{"formula": "Sc3In2N5", "sg": "I4/mmm", "xc": "r²SCAN+D3(BJ)", "remark": "without LO-TO splitting", "top optical phonon [cm-1]": 647}
{"formula": "TiWN2 (titanium tungsten nitride)", "sg": "P-6m2", "case": "(0001) in-plane biaxial strain of -1%", "xc": "SevenNet-l3i5 (machine-learned potential)", "remark": "doubtful: it relaxed to a cell whose proportions differ from the given one's by over 8%", "energy relative to the unstrained cell [meV/atom]": 2.789, "mean in-plane stress, positive in tension [GPa]": -4.483}
{"formula": "HfTa intermetallic", "sg": "Cmmm", "xc": "LAK", "density of states within about 0.2 eV of the Fermi level [states/eV per atom]": 1.546, "mean Fermi velocity [10⁵ m/s]": 4.054}
{"formula": "CoAuAl intermetallic", "sg": "P3m1", "xc": "SevenNet-0 (machine-learned potential)", "elastic constant C44 [GPa]": 48.16, "Poisson's ratio (Hill average)": 0.382, "longitudinal speed of sound in a polycrystal [km/s]": 4.456, "transverse speed of sound in a polycrystal [km/s]": 1.950, "elastic Debye temperature [K]": 269.6}